{"formula": "LiTlBa₂Mg₄W₂O₂₄P₄", "sg": "No. 5", "xc": "r²SCAN+rVV10", "bulk modulus K [GPa]": 83}
{"formula": "Nb₄Ga₂Cd₃Li₃O₈", "sg": "No. 164", "xc": "r2SCAN meta-GGA", "formation energy [eV/atom]": -2.0}